formula  system  theory  remark  residual outward E_trans of escaped HfCl2O (est., E_recoil = 17.78 eV) [eV]
rearranged form of bare monoclinic HfO2(001), then modified (O replaced by 2 Cl: 2.8 per nm²)  recoil ejection of HfCl from the surface, kick along the outward normal to the group HfCl as a whole with ligands that it shared with its neighbours, which has 4 Hf-O, 1 Hf-Cl and 1 Cl-Hf bonds to the surface and whose Hf lies 3.39 Å below the highest atom, 1.06 nm² cell at 0 K  r2SCAN molecular dynamics  not checked against measurements; may be off, as the trajectory didn't conserve energy well  2.29